First-principles data

WC predicts that ilmenite-type MnSnO3 in R-3 (remark: not the ground state) has a magnetization M of 1.0 Bohr magnetons per atom.